According to r2SCAN, Ca3AgAu2PSb2 (Amm2) (remark: doubtful: the cell and its end members may not have kept one structure) has an energy of mixing from Ca3Ag3PSb2 and Ca3Au3PSb2 in the P-62m structure of -1.793 meV/atom.
At the PBEsol level, Ca3Ag2AuPSb2 (Amm2) (remark: doubtful: the cell and its end members may not have kept one structure) shows an energy of mixing from Ca3Ag3PSb2 and Ca3Au3PSb2 in the P-62m structure of -0.993 meV/atom.